At the r2SCAN level, rhombohedral CdAlBiTe (R3m) shows a bulk modulus B0 of 42 GPa.
According to LDA, cubic MgRhSb (F-43m) has a bulk modulus B0 of 115 GPa.